First-principles data

When FePO4 (P3121) is measured, the formation enthalpy is -1267 kJ/mol (α, 298 K). r2SCAN gives trigonal FePO4 a formation energy of -2.10 eV/atom. r2SCAN gives HfNb2C2 (R-3m, no. 166) a formation energy of -0.78 eV/atom. r2SCAN+rVV10 predicts that Sr3Zn2P4 (C2/m, no. 12) has a formation energy of -1.03 eV/atom. r2SCAN gives NaCaBi (P-62m, no. 189) a formation energy of -0.84 eV/atom. r2SCAN0 predicts that Ca3AgHf3F20 (P6_3/m, no. 176) has a formation energy of -3.94 eV/atom. r2SCAN gives Zr2N2Se (P6_3/mmc, no. 194) a formation energy of -1.90 eV/atom. r2SCAN gives CrSbO4 (I4_1md, no. 109) a formation energy of -1.96 eV/atom. r2SCAN gives Hf2TaMn3 (P6_3/mmc, no. 194) a formation energy of -0.13 eV/atom. PBEsol gives Sm3TiSb5 (P6_3/mcm, no. 193) a formation energy of -0.95 eV/atom. r2SCAN gives CaPb6Sn2 (Immm, no. 71) a formation energy of -0.07 eV/atom. HSE06 gives ordered CdSnAs1.5P0.5 (C2, no. 5) a formation energy of -0.18 eV/atom. r2SCANh gives BaGa2As2 (P2/m, no. 10) a formation energy of -0.81 eV/atom. revTPSS gives Ta5W (C2/m, no. 12) a formation energy of -0.03 eV/atom. r2SCAN+rVV10 predicts that BaLaCuTe3 (Pnma, no. 62) has a formation energy of -1.53 eV/atom. r2SCAN gives pseudocubic Si3P4 (P-43m) a formation energy of -0.14 eV/atom. r2SCAN gives La4MgTi3O12 (P-1) a formation energy of -3.54 eV/atom.